DFT results

At the CCSD(T)//ωB97X-D3(BJ) level, the gas-phase dissociative electron attachment e⁻ + SbOBr → SbO⁻ + Br (remark: not checked against measurements) shows a thermochemical threshold energy at 0 K of 1.35 eV. According to PBE0-D3(BJ)//ωB97X-D3(BJ), gaseous InMeCl (name: chloro(methyl)indium) (remark: not checked against measurements) has a vertical ionization energy of 7.97 eV, an adiabatic ionization energy of 6.94 eV, a vertical electron affinity of 1.58 eV, an adiabatic electron affinity of 2.01 eV and an anion vertical detachment energy of 2.25 eV. According to rev-vdW-DF2, interstitial N in the Rh(111) subsurface (6 N adatoms per cell (10.6 nm⁻²), the most weakly bound one moved to its preferred site between 2.15 and 4.3 Å deep while the rest remain adsorbed) has a height of N above the clean surface's top atoms of -3.14 Å, a distance from N to the nearest Rh of 1.98 Å, a distance from N to the nearest other N of the layer of 4.83 Å and a Bader charge of N of -0.82 e. According to r²SCAN on r²SCAN+rVV10 geometries, one H2O molecule in a-SiO2 after densification (bottleneck geometry for a single cell: centre to nearest atom of the empty glass 2.16 Å, ring composition 7 Si and 7 O, shortest guest–glass separation H···O 1.87 Å) (remark: not checked against measurements; the glass is a bond-switching model; a lower path may be missing) has a barrier to permeation (highest point of the easiest path through the glass, relative to the free gas) of 0.90 eV and a barrier to diffusion (highest point of the easiest path through the glass, relative to the lowest site) of 1.12 eV. According to transition-state theory on r²SCAN+rVV10, HfCl4 adsorbed on a full inhibitor layer of 1,2-ethanedithiol (bound by ethanedithiol → C2H4* + 2 S* + H2; 2.0 per nm²), less one molecule per cell, on bare W(110) (1.48 nm² cell, gas at 10 Pa) (remark: not checked against measurements; with estimated vibrations) has a log10 of the equilibrium fractional coverage by the intact molecule, ignoring reactions (250 °C) of 0.0. According to ωB97M-V//ωB97X-D3(BJ), the gas-phase dissociative ionization e⁻ + ZnMe(CH2tBu) → ZnMe⁺ + CH2tBu + 2 e⁻ (remark: not checked against measurements) has a thermochemical threshold energy at 0 K of 10.29 eV. According to ωB97M-V//r²SCAN+rVV10, the reaction GeH4 → GeH3* + H* on amorphous HfO2 with 6.7 OH per nm² (1.19 nm² cell) (remark: r2SCAN+rVV10 missed its lab check on barriers; one patch of a glass that a learned potential made) has an activation barrier (from the adsorbed state) of 1.43 eV and a transition-state energy (relative to the separated reactants) of 0.97 eV. At the r²SCAN + T-matrix and Boltzmann transport level, Fe on In's site in ZnInGaO4 [R3m] (ordered model, charge +2, 3 unpaired electrons, no free-carrier scattering, 1e20 defects/cm³, averaged over directions) (remark: this method missed its lab check on dopants that give free carriers; the defect's scattering is probably a little low; leaves out scattering by the defect's spin or reorientation; the change in the bonds probably reaches beyond the atoms calculated; the real, disordered material conducts heat much less well) shows a lattice thermal conductivity at 200 K of 31.9 W/(m K), a lattice thermal conductivity at 400 K of 14.7 W/(m K) and a lattice thermal conductivity at 600 K of 9.69 W/(m K). According to PBE0-D3(BJ)//ωB97X-D3(BJ), the gas-phase dissociation AlH3(py) → AlH2(py) + H (py: pyridine) (remark: not checked against measurements) has a bond dissociation energy at 0 K of 3.19 eV. According to RPBE//rev-vdW-DF2, Ni(CO)2 on the Al/Ni-terminated (110) surface of NiAl (remark: the same calculation in rev-vdW-DF2 missed its lab check) has a formation energy (against Ni(s), CH4(g), H2O(g) and H2(g)) of 3.62 eV. At the B2GP-PLYP-D3(BJ)//ωB97X-D3(BJ) level, gaseous GaMe3(NHMe2) (name: (dimethylamine)trimethylgallium) (remark: not checked against measurements) shows a vertical ionization energy of 8.67 eV and an adiabatic ionization energy of 7.61 eV. At the PBEsol + Boltzmann transport with a constant relaxation time level, tetragonal Ta2Se8I [I422, No. 97] (structure optimized with r2SCAN) (remark: the same calculation in r2SCAN missed its lab check on Hall coefficients for a constant mean free path; without dispersion, so weakly bound layers or chains may lie too far apart; the mean Hall coefficient's sign depends on the scattering that is assumed; may not be converged; so anisotropic that a polycrystal's value can lie far from the mean; numerically unsure, as it hardly conducts in one direction) shows an ordinary weak-field Hall coefficient at 295 K (negative if electron-like) (field along a) of 37.6 ×10⁻¹⁰ m³/C, an ordinary weak-field Hall coefficient at 295 K (negative if electron-like) (field along c) of -172 ×10⁻¹⁰ m³/C and an ordinary weak-field Hall coefficient at 295 K (negative if electron-like) (averaged over directions) of -32.4 ×10⁻¹⁰ m³/C. According to one-shot HSE06 on r²SCAN+rVV10 orbitals and geometries, a (001) slab in vacuum with 2 cation layers cleaved from bulk α-PbO2-type TiO2 (space group Pbcn) (indices based on a 4.5 × 5.5 × 4.9 Å unit cell, bare surfaces) (remark: not checked against measurements; the film left that phase as it relaxed, and what it became depends on the search; the k-mesh can miss a band edge) has an ionisation energy (mean of both faces) of 7.99 eV. According to r²SCAN, Ag (fcc) sigma-9 (221)[1-10] symmetric tilt boundary containing S (solute on the Ag site 0.6 Å away from the interface plane, boundary area of 0.76 nm² per solute atom) (remark: this method missed its lab check) has a segregation energy from a substitutional site in bulk Ag (negative if bound) of -0.38 eV. According to ωB97X-D3(BJ), gaseous In(hfac) (name: (hexafluoroacetylacetonato)indium) has a In-O distance (center to ligand) of 2.288 Å and a O-In-O angle of 77 degrees. At the transition-state theory on HSE06-D3(BJ)//r²SCAN+rVV10 level, the reaction Cl* + H* → HCl(g) (recombinative desorption) at neighbouring atoms of two dimers in one row (Si-Cl and Si-H) on otherwise H-terminated Si(001)-(2×1) with one Ga atom as the dimer partner of the first atom (bare Ga (no H), cell area 2.36 nm²) (remark: r2SCAN+rVV10 missed its lab check on barriers; a lower path may exist; the products lie above the transition state) shows a log10 of the rate constant of crossing the barrier in s⁻¹ (400 °C) of -7.8, a log10 of the rate constant of crossing the barrier in s⁻¹ (600 °C) of -2.8, a log10 of the rate constant of crossing the barrier in s⁻¹ (800 °C) of 0.3 and a log10 of the rate constant of crossing the barrier in s⁻¹ (1000 °C) of 2.4. At the r²SCAN+rVV10 level, the reaction Zr-O + NH3 → Zr-NH2 + H-O of one molecule with one Zr-O bond in ZrO2 (amorphous) (at one 2.18 Å bond picked for a low product, with the attacked Zr bonded to 6 O, and the leaving O to 4 Zr at angles of 100°, 103° and 106° to the bond, in the product) (remark: a learned potential made the glass; other bonds change too; the attacked bond doesn't fully break) shows a Bader charge of the attacked Zr of 2.65 e, a Bader charge of the leaving O of -1.38 e, a Bader charge of the molecule's N of -1.44 e and a Bader charge of the transferred H of 0.66 e. According to r²SCAN, a nitrogen interstitial (N(i)) in α-aluminum(III) oxide [R-3c, No. 167] (most stable configuration of each charge state) (remark: the supercell may bias an open shell's anisotropy; not checked against measurements) has a lowest principal value of the elastic dipole (positive if it expands the crystal) (charge 0) of 10.5 eV, a middle principal value of the elastic dipole (positive if it expands the crystal) (charge 0) of 12.5 eV and a highest principal value of the elastic dipole (positive if it expands the crystal) (charge 0) of 28.7 eV. According to r²SCAN+rVV10, a Si dangling bond (backed by two O and one Si) near the interface of SiO2 on Si(110) (1.4 Å into the amorphous SiO2 from interface 1, total charge 0, reaction: Si-H + HF → Si-F + H2) (remark: one path at one site in one model; the products have a lower arrangement; not checked against measurements) has an energy of the final state relative to the neutral passivated site alone and HF in the gas of -1.14 eV. According to DD-RSH-CAM, an aluminum interstitial (Al(i)) in cubic calcium difluoride (CaF2) [Fm-3m, No. 225] (remark: this charge state isn't settled) has a distance from the Al atom to its nearest neighbour, F (charge +3) of 1.76 Å, a distance from the Al atom to its nearest neighbour, F (charge +1) of 1.89 Å, a distance from the Al atom to its nearest neighbour, F (charge 0) of 1.82 Å, a distance from the Al atom to its nearest neighbour, F (charge -1) of 1.90 Å, a distance from the Al atom to its nearest neighbour, Ca (charge -4) of 2.56 Å and a distance from the Al atom to its nearest neighbour, Ca (charge -5) of 2.64 Å. At the r²SCAN on HSE06 geometries level, substitutional aluminum on the indium site (Al(In)) in bixbyite diindium trioxide [Ia-3, No. 206] (charge +1, spin 1/2, on the In site with 6 O at a mean 2.19 Å, about C2 symmetry, nucleus: In with 5 O at 2.11 to 2.19 Å, 2.53 Å from the atom with the most spin, mean of 2 alike) (remark: the isotropic part lacks core polarization) shows an isotropic ¹¹⁵In hyperfine coupling a of -129 MHz and an axial ¹¹⁵In hyperfine coupling b (A∥ = a + 2b) of 2.65 MHz. At the optB88-vdW//rev-vdW-DF2 level, bromine transfer from adsorbed SiBrI to the Si-terminated TiSi(210) surface (b < c < a setting) to form adsorbed SiI (remark: the same calculation in rev-vdW-DF2 missed its lab check) shows an activation barrier from the adsorbed reactant of 0.11 eV. According to scalar-relativistic r²SCAN, an isolated neutral Ti–Zr atom pair (state: lowest found, energy reference: free atoms) (remark: not checked against measurements) has an interaction energy (0.6 Å apart) of 865.2 eV, an interaction energy (0.7 Å apart) of 517.4 eV and an interaction energy (0.8 Å apart) of 308.0 eV. According to PBEsol ΔSCF on r²SCAN+rVV10 geometries, a Si atom (bonded to 2 H and 2 Cl, and to N of the surface) of intact adsorbed SiH2Cl2 on clean TiN(100) (surface concentration Γ = 0.86 nm⁻²) (remark: its lab check passed, but had no case like this; at best metastable, as a reacted form is lower) has a core-level Si 2p3/2 binding energy (from the Fermi level, calibrated to one measured line) of 101.74 eV.